Simulation summary

CaGeN (space group P4/nmm) (uniaxially strained by +1% along [001]) was studied in HISS, where its calculated band gap equals 0.00 eV.